Calculated properties

We ran r2SCAN on RbNaZn<sub>2</sub>P<sub>2</sub> (P4mm, #99) and found that its cell volume per atom is 23 Å³ per atom.
When HgMg<sub>3</sub>Te<sub>4</sub> (Amm2, #38) (+1% [001] uniaxial strain) is calculated with SevenNet-l3i5+D3(BJ) (machine-learned potential), the cell volume per atom is 34 Å³ per atom.